formula, space group, theory, V/N [Å3/atom]
lanthanum yttrium aluminum oxide LaYAl2O6, Imm2, DFT (PBEsol), 10